Computed values

r²SCAN+rVV10 gives wurtzite Al0.67Sc0.33N with Lu on 2.08% of the cation sites (stress-free, one quasi-random Al31Sc16LuN48 cell) an ε$_{⊥}$(0) relative to c at fixed strain of 9.51 and a static dielectric tensor component ε$_{33}$ at fixed strain of 13.04.
r²SCAN+rVV10 gives rutile-structured TiO$_{2}$ ((101) film strained 25% of the way to the lattice of RhO2, space group P21/c, the ideal rutile cell's axes) (remark: not checked against measurements) a lattice parameter along the a axis of 4.588 angstrom, a unit-cell edge length b of 4.556 angstrom, a c lattice parameter of 2.954 angstrom, a formula unit volume V$_{fu}$ of 30.87 Å^3 and a maximum angular distortion of the unit cell from 90° of 0.2 °.
transition-state theory on optB88-vdW//r²SCAN+rVV10 gives the reaction BuSH → SBu* + H* (by S-H scission; BuSH = butanethiol) on amino-functionalized HfO$_{2}$(001) (monoclinic phase, μ-NH$_{2}$ coverage 3.8/nm², μ-OH coverage 3.8/nm²) (1.06 nm² cell, gas at 10 Pa) (remark: r2SCAN+rVV10 missed its lab check on sticking probabilities; the product can fall back, so it assumes a further step that takes 1 s; the slab has a lower form; with estimated vibrations) a log10(r$_{net}$ / s⁻¹) per site at 150 °C, competing reactions neglected of -6.3, a log10(r$_{net}$ / s⁻¹) per site at 250 °C, competing reactions neglected of -7.8, a log10(r$_{net}$ / s⁻¹) per site at 350 °C, competing reactions neglected of -8.8 and a log10(r$_{net}$ / s⁻¹) per site at 450 °C, competing reactions neglected of -9.6.
optB88-vdW//rev-vdW-DF2 gives cyclo[CCHCHCHCHCH] adsorbed on Mo(321) precovered with 7.2 C per nm² (1.11 nm² cell) (remark: the same calculation in rev-vdW-DF2 missed its lab check on clean surfaces; the surface itself rearranges; the layer rearranges into a higher form than its reference, and a lower one may exist) a formation energy referenced to gas-phase CH$_{4}$ and H$_{2}$ of 5.10 eV and a change in adsorption energy relative to the clean surface (positive = weaker binding) of 0.46 eV.
rev-vdW-DF2 gives COH surface species on an MoSi$_{2}$(112) slab (tetragonal, Si-terminated) a net charge of the adsorbed species by Bader analysis of -1.50 e, an adsorbate-induced work function change, one adsorbate per 1.24 nm² of -0.02 eV and a harmonic ν$_{max}$ of the adsorbate of 3585 cm⁻¹.
r²SCAN with a full core hole predicts that an O atom (neighbours Zn at 1.96 Å (which has 4 O), In at 2.04 Å (4 O), In at 2.13 Å (6 O), Zn at 2.15 Å (3 O); 2.62 Å from the defect) at an O vacancy (charge 0; the missing O was bonded to 1 In, 1 Ga and 2 Zn; nearest metals Zn at 1.7 Å, Ga at 1.8 Å, Zn at 2.3 Å, In at 2.4 Å and Zn at 2.9 Å) in amorphous InGaZnO$_{4}$ quenched at 3 K/ps (1 eV broadening, energy scale calibrated to ZnO's measured peak) (remark: such values missed their lab check; a learned potential made the glass) has an E$_{onset}$ (O K-edge, σ = 0.25 Mb) of 531.22 eV, a centre of gravity of the oxygen K-edge X-ray absorption spectrum over 528–548 eV of 538.33 eV, a photon energy of the 1st of 4 absorption maxima at the oxygen K edge of 535.0 eV, an O K-edge XAS peak position (peak 2 of 4) of 537.5 eV, an oxygen K-edge NEXAFS peak position (3rd peak out of 4) of 540.1 eV and an oxygen K-edge absorption peak energy (4th of 4 peaks) of 544.3 eV.
scalar-relativistic r²SCAN predicts that the isolated neutral Br–Os diatomic system (lowest electronic state found, spin-unrestricted) has an excess of α over β electrons at an interatomic distance of 0.8 Å of 1, an excess of α over β electrons at an interatomic distance of 0.9 Å of 1, an excess of α over β electrons at an interatomic distance of 1 Å of 3, an excess of α over β electrons at an interatomic distance of 1.1 Å of 1, an excess of α over β electrons at an interatomic distance of 1.2 Å of 1 and an excess of α over β electrons at an interatomic distance of 1.3 Å of 1.
RPBE//r²SCAN+rVV10 gives the reaction Hf(OiPr)4 → C12H27HfO4* + H* (by C-H scission; Hf(OiPr)4 = tetraisopropoxohafnium) on bare TiSi$_{2}$ (C54) (001) (1.57 nm² cell) (remark: r2SCAN+rVV10 missed its lab check on barriers; includes a rearrangement of the surface; the slab has a lower form) a barrier height measured from the adsorbed state of 1.22 eV.
PBEsol on HSE06 geometries predicts that a vacancy of O next to a vacancy of O in hexagonal La2O3 (P-3m1) (charge -2, spin 1, on the O site with 6 La at a mean 2.73 Å and the O site with 4 La at a mean 2.39 Å, about Cs symmetry, nucleus: La with 7 O at 2.35 to 2.80 Å, 5.36 Å from the atom with the most spin, mean of 2 alike) has a Voronoi atomic spin population ρ of 0.031 electrons.
transition-state theory on r²SCAN+rVV10 predicts that H2O adsorbed on a full inhibitor layer of hexafluoroacetylacetone (enol) (bound by Hhfac → C5HO2F6* + ½ H2; 2.5 per nm²) on pristine Ru(0001) (1.57 nm² cell) (remark: this method missed its lab check on layers' densities and losses; includes a rearrangement of the surface) has an Arrhenius activation energy E$_{a}$,des for desorption of the intact molecule, T = 250 °C of 0.68 eV, a log10 of the frequency factor for molecular desorption in s⁻¹ at 250 °C of 17.0, a log10(k$_{des}$/s⁻¹) for molecular desorption at 150 °C of 8.9, a log10(k$_{des}$/s⁻¹) for molecular desorption at 250 °C of 10.5, a log10(k$_{des}$/s⁻¹) for molecular desorption at 350 °C of 11.5 and a log10(k$_{des}$/s⁻¹) for molecular desorption at 450 °C of 12.3.
r²SCAN predicts that Pb in place of Cu at a Σ5 symmetric tilt grain boundary in FCC Cu (boundary plane (310), tilt axis [001]) (one Pb atom per 0.20 nm² of boundary, pulled along its normal at 0 K with the lateral lattice held, 40-site bicrystal 3.6 Å across at its narrowest with boundaries 12 Å apart) (remark: not checked against measurements; usually a few % past an instability) has a theoretical tensile strength from the maximum of the normal stress–strain curve of 11.0 GPa.
r²SCAN+rVV10 predicts that an initially pristine (10$\bar{1}$0) surface of β-Si$_{3}$N$_{4}$ in which 1.5 nitrogen atoms per nm² have each been exchanged for 3 F (1.32 nm² cell) (remark: a rebuilt layer, which a real surface needn't reach) has a mean net atomic charge (Bader) of added F with 1 Si neighbors of -0.86 e and a r(F-Si), average bond length for added F atoms bonded to 1 Si of 1.574 angstrom.
HSE06 + Boltzmann transport with a constant mean free path predicts that ZrCuGe (Pnma) (r2SCAN structure, axes b < a < c) (remark: the same calculation in r2SCAN missed its lab check) has an ordinary Hall effect (OHE) coefficient in a weak a-axis magnetic field at 295 K (negative for electrons) of 3.21 ×10⁻¹⁰ m³/C, a low-field Hall coefficient R$_{0}$ for H ∥ b at T = 295 K of 4.12 ×10⁻¹⁰ m³/C, a low-field ordinary Hall coefficient R$_{H}$ at 295 K for B ∥ c of 0.916 ×10⁻¹⁰ m³/C and an ordinary Hall effect (OHE) coefficient averaged over orientations at 295 K (weak field, negative for electrons) of 2.75 ×10⁻¹⁰ m³/C.
harmonic transition-state theory on r²SCAN+rVV10//rev-vdW-DF2 gives CH$_{2}$OH_ads → CHOH_ads + H_ads on silicon-terminated NbSi$_{2}$(10$\bar{1}$2) (remark: the same calculation in rev-vdW-DF2 missed its lab check on barriers; the surface itself rearranges) a log10 of the site-normalized backward rate constant in s⁻¹ at unit coverages, 300 °C of 7.0.
B2GP-PLYP-D3(BJ)//ωB97X-D3(BJ) gives the gas-phase dissociative electron attachment e⁻ + SeH(NEtMe) → Se(NEtMe) + H⁻ (remark: not checked against measurements) a thermochemical threshold at 0 K of 2.10 eV.
DD-PBE0 on r²SCAN+rVV10 geometries predicts that rutile-phase TiO$_{2}$ containing 1 Bi and 1 Ta in place of Ti atoms per 8 formula units (lowest arrangement found, stress-free, space group Cm) (remark: not checked against measurements) has a calculated energy gap of 2.55 eV.
r²SCAN predicts that aluminum- and scandium-doped Pca2_1 ZrO$_{2}$ with the two dopants on 3.12% and 3.12% of the cation sites respectively and 1.56% of the O sites vacant for charge compensation (stress-free, one quasi-random Zr30AlScO63 cell, uniform polarization reversal through the tetragonal structure) (remark: not checked against measurements) has an energy barrier for polarization reversal of 38.3 meV per formula unit, an energy offset of the reversed-polarization state from the starting state, without dopant migration of 31.0 meV per formula unit and a spontaneous polarisation along c, taken as half the switched charge of 44.5 μC/cm2.
rev-vdW-DF2//r²SCAN+rVV10 predicts that the reaction Hf* + 4 F* + 3 SiI4(g) → Hf vacancy + HfFI3(g) + 3 SiFI3(g) at a top Hf atom (originally bonded to 6 F) on amorphous HfF4 (1.39 nm² cell) (remark: r2SCAN+rVV10 missed its lab check on which materials etch; one site of one small amorphous model) has an overall reaction energy per atom removed of 1.81 eV.
r²SCAN+rVV10 predicts that the etch step (*O)SiF3 + CHF3(g) → *OCHF2 + SiF4(g) (CHF3 breaking the last Si-O back bond; once the site has reacted with 1 HF) on α-quartz SiO$_{2}$(0001) surface with 9.7 geminal OH groups per nm² (1.44 nm² cell) has an E$_{HOMO}$ − E$_{vac}$ of the slab before reaction of -8.18 eV, an energy of the lowest unoccupied state of the initial slab, referenced to vacuum of -1.93 eV, a highest occupied energy level of the slab relative to vacuum after the reaction step and removal of any gaseous product of -8.03 eV and a slab LUMO energy vs. vacuum after reaction, with any gas-phase product removed of -1.76 eV.
ωB97M-V/SMD//B3LYP-D4 with no outer waters predicts that the aqueous conversion of [WO2(C2H3O2)2(OH)2]²⁻ (distorted octahedral, singlet, ligand bound by 2 carboxyl O) to [WO3(C2H3O2)2]²⁻ (octahedral, singlet, ligand bound by 3 carboxyl O) (balanced by liquid water; ligand, in any protonation state: acetate) (remark: not checked against measurements) has a standard Gibbs energy change (ΔG°, 25 °C) of 0.9 kJ mol⁻¹.
HSE06 on r²SCAN geometries gives an O atom (bonded to 2 In and 2 Zn; 2.73 Å from the defect) at interstitial H (charge -1; as H on metal; nearest metals In at 1.9 Å, In at 1.9 Å, In at 3.1 Å, Zn at 3.1 Å and Zn at 3.2 Å) in amorphous In-Zn-O with In:Zn = 1:2 (remark: such values missed their lab check; a learned potential made the glass; usually not the lowest form at this charge; the sign means little, as η is near 1) a ¹⁷O QCC (C_Q) of -2.26 MHz.
r²SCAN with semicore states gives an O atom (bonded to 1 In, 1 Ga and 2 Zn at 1.92 to 2.26 Å) in amorphous indium gallium zinc oxide with an atomic ratio of In:Ga:Zn = 2:1:1 (defect-free, quenched sample 3) (remark: such values missed their lab check; a learned potential made the glass) a ¹⁷O QCC (C_Q) of 3.03 MHz.
HSE06 on r²SCAN geometries gives a Zn atom (bonded to 4 O at 1.87 to 2.11 Å) in amorphous indium gallium zinc oxide with an atomic ratio of In:Ga:Zn = 1:3:6 (defect-free, quenched sample 4) (remark: such values missed their lab check; a learned potential made the glass) a QCC C_Q for Zn-67 of -31.7 MHz.
r²SCAN-D4//ωB97X-D3(BJ) gives dissociative ionization of gaseous AlH(NCO) into Al(NCO) + H⁺ + 2 e⁻ by electron impact (remark: not checked against measurements) a thermochemical threshold at 0 K of 15.42 eV.